Compound  Space group  Case  Functional  Remark  Energy of substitution [eV]
C2 Nb1 Ta1  #187  substitutional tungsten impurity at the niobium site (WNb), site fraction 1/9  r2SCAN+SOC  doubtful: it includes the strain energy of another functional's geometry  0.25
In2GaAl2N5  R3m  Mg substituting for In (site 2 of 2), 1 in 6  DFT-PBE  doubtful: it includes the strain energy of another functional's geometry  -0.51
Ge5C  I-4m2  Al substituting for C, 1 in 5  DFT (LDA)  doubtful: it includes the strain energy of another functional's geometry  -3.05
C2 Ge3 Si5  #5  substitutional phosphorus impurity at the germanium site (PGe) (site 1 of 2), site fraction 1/9  RPBE  doubtful: it includes the strain energy of another functional's geometry  0.63
B2 Mo3  #127  substitutional carbon impurity at the boron site (CB), site fraction 1/12  DFT-r2SCAN  -  1.99
Ni1 Si2 Ti1  #25  substitutional zinc impurity at the silicon site (ZnSi) (site 1 of 2), site fraction 1/16  DFT-PBEsol  doubtful: it includes the strain energy of another functional's geometry  0.16
CdH2O2  P-3m1  Ca substituting for Cd, 1 in 9  DFT (LDA)  doubtful: it includes the strain energy of another functional's geometry  -4.46
H2 K1 Rb1  #166  substitutional barium impurity at the potassium site (BaK), site fraction 1/7  DFT-PBE  -  0.34
V2 Zr1  #141  substitutional hafnium impurity at the zirconium site (Hf_Zr), -1.2% biaxial strain in the (001) plane, 1/8 doping  BLYP  doubtful: it includes the strain energy of another functional's geometry  -0.09
C1 Sn1  #186  substitutional antimony impurity at the tin site (SbSn) (site 2 of 2), site fraction 1/16  DFT-PBEsol  doubtful  1.55
In5AlN6  P3m1  As substituting for N (site 4 of 6), 1 in 24  MACE-MPA-0 (machine-learned potential)  -  1.22
S1 Te1 Zn2  #160  substitutional indium impurity at the zinc site (InZn) (next to 3 S and 1 Te), site fraction 1/14  DFT-PBE  doubtful: it includes the strain energy of another functional's geometry  0.79
Ni2GeSi  P21/m  In substituting for Si, 1 in 8  DFT-PBEsol  -  1.30
Bi4 S3 Te3  -  substitutional arsenic impurity at the sulfur site (AsS) (3-fold site) in a sheet, site fraction 1/6  DFT-r2SCAN  -  1.62
cubic perovskite CsCaCl3  Pm-3m  Cd substituting for Ca, 1 in 7  PET-MAD-S 1.6+D3(BJ) (machine-learned potential)  -  4.19
gray Se  -  substitutional arsenic (AsSe), site fraction 1/27  MACE-MPA-0+D3(BJ) (machine-learned potential)  -  -0.10